Crystal & Space group & Functional & Remark & Top optical phonon [cm⁻¹] \\
\hline
Bi$_4$Sb$_2$Te$_9$ & C2/m, No. 12 & PET-OMAD-S+D3(BJ) (machine-learned potential) & without LO-TO splitting & 151 \\